First-principles data

RPBE gives Au9MgK2 (010) (space group Pmmm, No. 47) an adsorption energy of intact O2 (RPBE) of -0.63 eV.